GGA-PBEsol gives Al$_5$Pt$_3$Ti (Imm2, No. 44) (ε_[100] = +2%, uniaxial) a cell volume per atom of 17.4 Å^3/atom.